r2SCAN+rVV10 on rescaled r2SCAN geometries run on TiSi2 (Cmcm, orthorhombic), one B atom captured by the Ti monovacancy (remark: not checked against measurements) finished: base-10 logarithm of the number of vacancies per host atom needed to bind half of the boron atoms at 100 °C = -13.2, base-10 logarithm of the number of vacancies per host atom needed to bind half of the boron atoms at 400 °C = -7.9, base-10 logarithm of the number of vacancies per host atom needed to bind half of the boron atoms at 800 °C = -5.6
PBEsol on rescaled RPBE geometries run on Ni (Fm-3m), B trapped at a vacancy, ferromagnetic (remark: not checked against measurements) finished: base-10 logarithm of the number of vacancies per host atom needed to bind half of the boron atoms at 100 °C = -18.4, base-10 logarithm of the number of vacancies per host atom needed to bind half of the boron atoms at 400 °C = -11.1, base-10 logarithm of the number of vacancies per host atom needed to bind half of the boron atoms at 800 °C = -7.7
PBEsol on rescaled r2SCAN geometries run on V2N (P-31m, trigonal), one B atom captured by the N monovacancy, lowest in energy of the symmetry-distinct N sites (remark: not checked against measurements; the lowest interstitial has a host atom off its site, which may take a high barrier to reach; in the undisturbed crystal it would dissolve less, bind to vacancies more strongly and perhaps move faster) finished: base-10 logarithm of the number of vacancies per host atom needed to bind half of the boron atoms at 100 °C = -26.3, base-10 logarithm of the number of vacancies per host atom needed to bind half of the boron atoms at 400 °C = -14.7, base-10 logarithm of the number of vacancies per host atom needed to bind half of the boron atoms at 800 °C = -9.3